Computed values

Formula, Case, Method, Remark, Result
(-111)-oriented monoclinic HfO2 after surface hydroxylation (2.3 × 10¹⁴ terminal and 2.3 × 10¹⁴ bridging OH groups/cm²), "C atom (bonded to 3 H and C) of intact adsorbed HNEtMe, surface coverage 0.76 nm⁻²", PBEsol ΔSCF on r²SCAN+rVV10 geometries, not checked against measurements, core-level C 1s binding-energy shift (relative to C bonded to 3 H and C in gaseous HNEtMe) -0.70 eV
amorphous In-Ga-Zn-O (In:Ga:Zn = 1:4:1), "O atom (bonded to 2 In and 2 Ga; 3.06 Å from the defect) at an O vacancy holding one H (charge +1; as H on metal; the missing O was bonded to 2 Ga and 1 Zn; nearest metals Ga at 1.9 Å, Ga at 1.9 Å, Zn at 2.3 Å, Zn at 3.6 Å and Zn at 3.7 Å)", HSE06 on r²SCAN geometries, such values missed their lab check; a learned potential made the glass, ¹⁷O C_Q 5.09 MHz
AlCl3 adsorbed on Al-terminated θ-CuAl2(001) precovered with 1.1 iPr-amd per nm², "1.83 nm² cell, iPr-amd: N,N'-diisopropylacetamidinate", rev-vdW-DF2, -, sum of net atomic Bader charges over the adsorbate -1.26 e; ΔΦ (after minus before adsorption) 0.51 eV; harmonic ν_max of the adsorbate 471 1/cm
CoCl2(10-14), "reaction Co* + 2 Cl* + 2 Hdmae(g) → Co vacancy + Co(dmae)2(g) + 2 HCl(g) (dmae = 2-dimethylaminoethoxide) at a top Co atom (originally bonded to 5 Cl), 1.49 nm² supercell", HSE06-D3(BJ)//r²SCAN+rVV10, r2SCAN+rVV10 missed its lab check on which materials etch, overall reaction energy per atom removed 3.32 eV